Computed values

optB88-vdW//r²SCAN+rVV10 predicts that the reaction O-H* + MoO2Cl2 → O-MoO2Cl* + HCl at a full inhibitor layer of acetylacetone (enol) (bound by Hacac + OH* → C5H7O2* + H2O; 2.0 per nm²), less one molecule per cell, on amorphous TiO2 with 4.1 OH per nm² (1.46 nm² cell) (remark: not checked against measurements; one patch of a glass that a learned potential made) has a reaction energy between isolated reactants and isolated products of -0.41 eV.

r²SCAN+rVV10//rev-vdW-DF2 gives the dissociation of adsorbed SiHF3 into adsorbed SiHF2 and F on the Ni/Si-terminated NiSi(111) surface (remark: not checked against measurements) a ΔrE for separately adsorbed species of -1.04 eV.

r²SCAN+rVV10//rev-vdW-DF2 predicts that the reaction CH2CHCH2* → CH2CHCH* + H* on Al/Co-terminated CoAl(110) (remark: not checked against measurements; the slab's lower magnetic state isn't used) has a ΔrE for separately adsorbed species of -0.21 eV.

rev-vdW-DF2 predicts that the reaction SiH2Br* → SiHBr* + H* on Si/Ti-terminated C54-TiSi2(131) (axes a < b < c) (remark: not checked against measurements) has a ΔrE for separately adsorbed species of -0.22 eV.

ωB97M-V//r²SCAN+rVV10 predicts that the reaction Cl* + H* → HCl(g) (recombinative desorption) at the two atoms of one dimer (Si-Cl and Si-H) on H-passivated Si(001)-2×1, except at the reaction site, with a single subsurface Ge atom just below that site (2.36 nm² cell) (remark: not checked against measurements) has a reaction energy including product desorption of 3.17 eV.

RPBE//r²SCAN+rVV10 predicts that the reaction O-H* + (O)2Si(SiCl3)Cl* → (O)3Si(SiCl3)* + HCl (later ligand exchange; following O-H* + Si2Cl6 → O-Si(SiCl3)Cl2* + HCl and then O-H* + O-Si(SiCl3)Cl2* → (O)2Si(SiCl3)Cl* + HCl; the grafted Si is bonded to two O of the surface; SiCl3 = trichlorosilyl) on a-SiO2 surface, OH coverage 4.1 nm⁻² (1.45 nm² cell) (remark: not checked against measurements; may be largely strain; one patch of a glass that a learned potential made) has a reaction energy including product desorption of 1.74 eV, a surface reaction energy excluding product desorption of 1.78 eV and an energy needed to release the adsorbed product into the gas phase of -0.05 eV.

optB88-vdW//rev-vdW-DF2 gives cleavage of hydrogen from surface-bound CH2CHCH, with CHCHCH and H both staying adsorbed, on θ-CuAl2(001) terminated by aluminum (remark: not checked against measurements) a ΔrE for separately adsorbed species of 0.14 eV.

optB88-vdW//r²SCAN+rVV10 gives the reaction [C2H3O2]* + WF6 → F* + [C2H3O2]WF5 at a full inhibitor layer of acetic acid (bound by AcOH + NH2* → C2H3O2* + NH3; 4.3 per nm²), less one molecule per cell, on non-crystalline Si3N4 with 4.3 surface NH2 and 4.3 surface NH per square nanometer (1.16 nm² cell) (remark: not checked against measurements; its edge-sharing tetrahedra may be unusually reactive; one patch of a glass that a learned potential made; the slab has a lower form) a reaction energy between isolated reactants and isolated products of 0.02 eV.

RPBE//rev-vdW-DF2 gives the surface reaction TiI4(ads) + AlH2(ads) → AlH2I(ads) + TiI3(ads) on Al-terminated Al3Ti(110) (remark: this method puts whole depositions too far uphill) a ΔrE for separately adsorbed species of -0.40 eV.

rev-vdW-DF2 gives the surface reaction CHNH2* → CHNH* + H* on the Ni-terminated δ-Ni2Si(100) surface (axes b < a < c) (remark: not checked against measurements) a ΔrE for separately adsorbed species of -0.14 eV.

optB88-vdW//rev-vdW-DF2 predicts that the reaction SiFI* → SiI* + F* on Co/Si-terminated CoSi(100) (remark: not checked against measurements) has a ΔrE for separately adsorbed species of 0.14 eV.

rev-vdW-DF2//r²SCAN+rVV10 predicts that the reaction Hf(NMe2)4 → C8H23HfN4* + H* (by C-H scission; Hf(NMe2)4 = tetrakis(dimethylamido)hafnium) at a full inhibitor layer of 1,3-dimethylimidazol-2-ylidene (bound by IMe → C5H7N2* + ½ H2; 3.8 per nm²) on bare Ru(0001) (1.57 nm² cell) (remark: not checked against measurements; a product has no bond to the surface, and might desorb) has a ΔE, separated reactants → adsorbed products of 0.72 eV.

RPBE//r²SCAN+rVV10 gives the reaction C5H5* + H* → CpH (ligand's removal by adsorbed hydrogen; following CpH → C5H5* + H*) on pristine W(110) surface (1.13 nm² cell) (remark: not checked against measurements) a reaction energy including product desorption of 1.75 eV, a surface reaction energy excluding product desorption of 0.75 eV and an energy needed to release the adsorbed product into the gas phase of 1.00 eV.

RPBE//r²SCAN+rVV10 predicts that the etch step HCl(g) → Cl (on 1 Ir) + H (on 1 O) (HCl splitting its H-Cl bond, starting over Ir and O) on unpassivated IrO2(110) surface (1.20 nm² cell) (remark: not checked against measurements) has a reaction energy ΔEr from the isolated reactants to the product of -2.05 eV.

RPBE//rev-vdW-DF2 predicts that the reaction cyclo[C(CH)CHCHCHCH]* → cyclo[C(C)CHCHCHCH]* + H* on Ir(211) (remark: not checked against measurements) has a ΔrE for separately adsorbed species of -0.47 eV.

HSE06-D3(BJ)//r²SCAN+rVV10 predicts that the reaction O-H* + Ru(EtCp)2 → O-Ru(EtCp)* + EtCpH (Ru(EtCp)2 = bis(ethylcyclopentadienyl)ruthenium) at a full inhibitor layer of (dimethylamino)trimethylsilane (bound by SiMe3(NMe2) + H* → SiC3H9* + C2H7N; 2.7 per nm²) on W native oxide, modeled as a-WO3 with 4.1 OH/nm² (1.46 nm² cell) (remark: not checked against measurements; one patch of a glass that a learned potential made) has a ΔE, separated reactants → adsorbed products of 2.74 eV and a reaction energy between isolated reactants and isolated products of 3.28 eV.